Computed values

Calculations on the Mo-terminated A15 Mo3Si(001) / 7 F atoms per nm² / Mo2Si-terminated A15 Mo3Si(001) junction (bottom-to-top order, close-packed directions parallel) with DFT-r2SCAN (remark: an idealized interface; a lower structure may exist) yield an average Bader charge per F atom in the interlayer of -0.76 e, a min. F-Si interatomic distance, d_min of 1.74 Å and a min. F-Mo interatomic distance, d_min of 2.06 Å.